Task: estimate the EAM (force field) result for Ag3Cu3Pt [Cmcm] (+1% biaxial strain in the (100) plane).
Answer: E(ε) − E(0) 0.902 meV atom⁻¹ and half-trace of the in-plane stress tensor (compression negative) 0.979 GPa